Mo5Ni4 (I4/mmm) (+2% strain applied along the [110] axis) was studied in r²SCAN, where its mean atomic volume equals 13.4 Å3/atom.
IrSbTe (Pmn21) was studied in LAK, where its mean atomic volume equals 24.1 Å3/atom.